{"formula": "OH-terminated amorphous InGaZnO4 (6.9 OH nm⁻²)", "case": "reaction O-H* + O-TiCl3* → (O)2TiCl2* + HCl (later ligand exchange; following O-H* + TiCl4 → O-TiCl3* + HCl; the grafted Ti is bonded to one O and one OH of the surface), 1.16 nm² surface cell", "xc": "r2SCAN+rVV10", "remark": "one patch of a glass that a learned potential made", "zero-point energy correction to the activation energy [eV]": -0.08, "ΔZPE of the reaction to the separated products [eV]": -0.15}
{"formula": "diamond(111) with F on all top C atoms, one apiece", "case": "etch step (*C)3CF + F(g) → (*C)2CF2 + *C• (F• breaking the C-C back bond), surface unit cell of 0.88 nm²", "xc": "r2SCAN+rVV10", "ZPE correction to the activation energy from the adsorbed state [eV]": -0.03, "zero-point correction to the apparent activation barrier, measured from the separated reactants [eV]": -0.02, "zero-point vibrational energy correction to the adsorption energy before reaction [eV]": 0.01}